r2SCAN+rVV10 gives La2NTe (P4/nmm) a states at the Fermi level of 0.45 per eV per atom.
r2SCAN gives ZnRuO4 (#13) a largest spin moment within a sphere of 0.80 μB.